Simulation summary

At the r2SCAN level, the Te(Si) defect in diamond cubic elemental silicon (No. 227) (net charge: +1, unpaired electrons: 1) shows a Te displacement from the ideal lattice site of 0.02 angstrom.